First-principles data

Crystal  Space group  Functional  Result
K4NaAlP2  Ibam  r²SCAN  smallest principal plasma frequency ħω_p 0.62 eV; intermediate principal plasma energy normalized to the largest 0.82; flat-surface solar absorptance 72 %; T_vis (daylight, 200 nm thick film) 8 %; Q_LSP (−ε′/ε″) at 555 nm 0.00; power reflection coefficient at 555 nm 13 %
OsBe  P-6m2, #187  r²SCAN  modulus of rigidity (G) 106 GPa; E-modulus 280 GPa